Simulation summary

We ran r2SCAN on Ca3GeO4Cl2 (Pnma) and found that its electronic contribution to the dielectric constant is 3.04, its n is 1.74, its birefringence Δn is 0.009, its sub-bandgap reflectance is 0.073, its high-frequency polarizability α_∞ is 16.6 Å³ per formula unit and its highest polar longitudinal optical phonon frequency is 786 1/cm.

When In8RhLa2 (P4/mmm) is calculated with r2SCAN, the root-mean-square displacement of lanthanum along the c axis at 298 K is 0.079 Å, the rms thermal displacement of La atoms normal to the c axis at 298 K is 0.077 Å, the root-mean-square displacement of rhodium along the c axis at 298 K is 0.088 Å, the rms thermal displacement of Rh atoms normal to the c axis at 298 K is 0.079 Å, the root-mean-square displacement of indium along the c axis at 298 K is 0.104 Å and the rms thermal displacement of In atoms normal to the c axis at 298 K is 0.108 Å.

When AlScCO (R-3m) (at T = 300 K) is calculated with r2SCAN, the frequency below which phonons contribute 50% of κ_L in 100 nm grains is 168 1/cm and the frequency below which phonons contribute 90% of κ_L in 100 nm grains is 357 1/cm.

We ran r2SCAN on ScSrAsH2 (Cmcm) and found that its root-mean-square displacement of Sr along one axis at 298 K is 0.088 Å, its root-mean-square displacement of Sc along one axis at 298 K is 0.078 Å, its root-mean-square displacement of As along one axis at 298 K is 0.082 Å and its root-mean-square displacement of H along one axis at 298 K is 0.151 Å.

When Zr2Br3Cl3 (P-62m) is calculated with r2SCAN+rVV10, the gravimetric heat capacity at constant volume (298 K) is 0.356 kJ/(kg K).

When heterosite iron phosphate (at T = 600 K) is calculated with r2SCAN+U, the lattice thermal conductivity is 4.1 W m⁻¹ K⁻¹, the monoisotopic lattice thermal conductivity is 4.1 W m⁻¹ K⁻¹, the lattice contribution to the thermal conductivity with 100 nm grains is 3.1 W m⁻¹ K⁻¹, the lattice thermal diffusivity is 1.3 mm²/s, the constant-volume volumetric heat capacity ρc_v is 3.13 MJ/(m³ K) and the anharmonic phonon line width in % of frequency (heat-capacity-weighted average) is 3.6.

When holes in Ag4Bi3InS8 (R-3m) is calculated with HSE06+SOC, the maximum power factor per unit relaxation time (PF/τ) at room temperature is 30 ×10¹⁰ W/(m K² s), the maximum power factor per unit relaxation time (PF/τ) at 600 K is 70 ×10¹⁰ W/(m K² s) and the maximum power factor per unit relaxation time (PF/τ) at 900 K is 110 ×10¹⁰ W/(m K² s).

When p-type transport in KSbP2O8 (R-3) is calculated with HSE06+SOC, the Seebeck coefficient (1e+18 cm⁻³ doping, 300 K) is 721 uV/K, the Seebeck coefficient (1e+19 cm⁻³ doping, 300 K) is 523 uV/K, the Seebeck coefficient (1e+20 cm⁻³ doping, 300 K) is 328 uV/K and the Seebeck coefficient (1e+21 cm⁻³ doping, 300 K) is 153 uV/K.